First-principles data

r²SCAN+rVV10 gives the (20-21) surface of Zr2AlN (P63/mmc) a specific surface energy of 1.96 J/m². r²SCAN predicts that a triclinic Mg8Hg3ZnS12(11-1) slab (P1) has a specific surface energy of 0.55 J/m².